DFT results

We ran PBE0-D3(BJ) on gaseous As(SiH3)3 and found that its R(As-Si), central atom-ligand is 2.355 Å, its intrinsic atomic orbital partial charge on the central arsenic is -0.26 e and its Bader partial charge on the As centre is -1.30 e.